Calculated properties

ferroelectric orthorhombic ZrO₂, Ni_Zr center, μi = μi(pure element) for every species; hybrid DFT (HSE06) (remark: a hybrid suits this metal reservoir poorly; not checked against measurements); defect formation energy at mid-gap 7.51 eV; equilibrium charge state for a mid-gap Fermi level -2 e; formation energy E_f of the defect with charge +2 for a Fermi level at the top of the valence band 8.28 eV; formation energy E_f of the defect with charge -1 for a Fermi level at the top of the valence band 11.74 eV; formation energy E_f of the defect with charge -2 for a Fermi level at the top of the valence band 13.04 eV; formation energy E_f of the defect with charge -3 for a Fermi level at the top of the valence band 18.14 eV